Simulation summary

Q: What does r2SCAN ΔSCF give for an In atom (with a share of the trapped electrons; neighbours O at 2.09, 2.15 and 2.17 Å; nearest metal Zn at 2.60 Å; 4.52 Å from the defect) at interstitial H (charge -1; as a hydroxyl; nearest metals Zn at 2.4 Å, In at 2.6 Å, Ga at 2.6 Å, In at 2.7 Å and In at 2.9 Å) in amorphous indium gallium zinc oxide with an atomic ratio of In:Ga:Zn = 3:1:1 (remark: not checked against measurements; a learned potential made the glass; metals trap two of the electrons, and in HSE06 such forms are almost never as stable as charge +1; includes a lasting rearrangement of the glass; without the cell's charged background, about 0.2 eV higher per unit of positive charge)?
A: The EB(In 3d) − ⟨EB(In 3d, defect-free film)⟩ is -0.28 eV.